Calculated properties

orthorhombic YNiAl2 (100) [Cmcm], top layer YNiAl2, then YNiAl2 by r²SCAN -> outward relaxation of surface Y atoms relative to the slab center -0.04 angstrom, outward relaxation of surface Ni atoms relative to the slab center -0.07 angstrom, outward relaxation of surface Al atoms relative to the slab center 0.01 angstrom